First-principles data

DFT (r2SCAN) predicts that monoclinic Ni6Al3Si (space group P21/m, #11) has a ρλ along the worst axis of 14.6 ×10⁻¹⁶ Ω m².
DFT (r2SCAN) gives orthorhombic SrAuGa4 (space group Cmcm, #63) a ρλ along the worst axis of 23.4 ×10⁻¹⁶ Ω m².
DFT (r2SCAN) gives Li2ZnSi (space group P63/mmc) a ρλ along the worst axis of 138 ×10⁻¹⁶ Ω m².
r2SCAN+rVV10 predicts that tetragonal Ca2Sc2Bi2P (space group I4/mmm, #139) has a ρλ along the worst axis of 172 ×10⁻¹⁶ Ω m².
DFT (r2SCAN) gives HfZr3Al8 (space group R3m) a ρλ along the worst axis of 66.7 ×10⁻¹⁶ Ω m².
DFT (r2SCAN) gives orthorhombic Y2Sc5Ni2 (space group Cmce, #64) a ρλ along the worst axis of 46.7 ×10⁻¹⁶ Ω m² and a charge-current spin polarization P_j of -6 %.
r2SCAN+rVV10 predicts that SrCaY2Te4 (space group P2/m) has a ρλ along the worst axis of 32.2 ×10⁻¹⁶ Ω m².
DFT (r2SCAN) gives orthorhombic Cu2Au6Al (space group Fmmm, #69) a ρλ along the worst axis of 11.6 ×10⁻¹⁶ Ω m².
DFT (r2SCAN) gives rhombohedral Co2NiCu (space group R-3m, #166) a ρλ along the worst axis of 10.3 ×10⁻¹⁶ Ω m² and a charge-current spin polarization P_j of 51 %.
DFT (r2SCAN) gives tetragonal Mo2Rh3Zn (space group P4/mmm, #123) a ρλ along the worst axis of 9.70 ×10⁻¹⁶ Ω m².
DFT (r2SCAN) predicts that monoclinic Cr5Te6Se2 (space group C2/m, #12) has a ρλ along the worst axis of 49.1 ×10⁻¹⁶ Ω m² and a charge-current spin polarization P_j of 41 %.
DFT (r2SCAN) predicts that tetragonal Sc5ZrNi4 (space group P4/mmm, #123) has a ρλ along the worst axis of 20.1 ×10⁻¹⁶ Ω m².
DFT (r2SCAN) predicts that tetragonal HoCo2B2 (space group I4/mmm, #139) has a ρλ along the worst axis of 18.1 ×10⁻¹⁶ Ω m².
DFT (r2SCAN) gives tetragonal CeAgAs2 (space group P4/nmm, #129) a ρλ along the worst axis of 263 ×10⁻¹⁶ Ω m².
DFT (r2SCAN) gives CePtZn (space group Pnma) a ρλ along the worst axis of 24.8 ×10⁻¹⁶ Ω m² and a charge-current spin polarization P_j of -36 %.
DFT (r2SCAN) gives orthorhombic Ca5Pt (space group Pnma, #62) a ρλ along the worst axis of 32.4 ×10⁻¹⁶ Ω m².
DFT (r2SCAN) predicts that orthorhombic Cu4Au3In (space group Pmma, #51) has a ρλ along the worst axis of 11.6 ×10⁻¹⁶ Ω m².
DFT (r2SCAN) predicts that orthorhombic TiVSi (space group Pnma, #62) has a ρλ along the worst axis of 24.5 ×10⁻¹⁶ Ω m².
DFT (r2SCAN) predicts that Rb3NaPb2F9 (space group P-3m1) has a ρλ along the worst axis of 818 ×10⁻¹⁶ Ω m².
DFT (r2SCAN) gives orthorhombic CuNi3Sn2S8 (space group Imm2, #44) a ρλ along the worst axis of 68.0 ×10⁻¹⁶ Ω m² and a charge-current spin polarization P_j of 100 %.
DFT (r2SCAN) gives orthorhombic BaPtAuAl5 (space group Imm2, #44) a ρλ along the worst axis of 23.1 ×10⁻¹⁶ Ω m².
DFT (r2SCAN) predicts that rhombohedral Ti3Ru4In (space group R-3m, #166) has a ρλ along the worst axis of 14.9 ×10⁻¹⁶ Ω m².
DFT (r2SCAN) gives Cr2RhIr5 (space group Amm2) a ρλ along the worst axis of 8.24 ×10⁻¹⁶ Ω m² and a charge-current spin polarization P_j of 37 %.
DFT (r2SCAN) gives orthorhombic CaMgGa (space group Pnma, #62) a ρλ along the worst axis of 23.1 ×10⁻¹⁶ Ω m².
DFT (r2SCAN) predicts that tetragonal Sr2In3Ga5 (space group P-4m2, #115) has a ρλ along the worst axis of 78.9 ×10⁻¹⁶ Ω m².
DFT (r2SCAN) gives tetragonal Pd7GaGe2 (space group I4/mmm, #139) a ρλ along the worst axis of 19.2 ×10⁻¹⁶ Ω m².
DFT (r2SCAN) gives triclinic Eu2As2O7 (space group P1, #1) a ρλ along the worst axis of 343 ×10⁻¹⁶ Ω m² and a charge-current spin polarization P_j of 100 %.
DFT (r2SCAN) gives orthorhombic Y3Ag4Al4 (space group Immm, #71) a ρλ along the worst axis of 42.5 ×10⁻¹⁶ Ω m².
DFT (r2SCAN) predicts that tetragonal ThSiS (space group I4/mmm, #139) has a ρλ along the worst axis of 266 ×10⁻¹⁶ Ω m².
DFT (r2SCAN) predicts that tetragonal ZrNbAg2Ge4 (space group P4mm, #99) has a ρλ along the worst axis of 56.1 ×10⁻¹⁶ Ω m².
DFT (r2SCAN) gives orthorhombic SrCo2GaN (space group Cmcm, #63) a ρλ along the worst axis of 27.4 ×10⁻¹⁶ Ω m².
DFT (r2SCAN) predicts that C11b MoSi2 has a ρλ along the worst axis of 64.4 ×10⁻¹⁶ Ω m².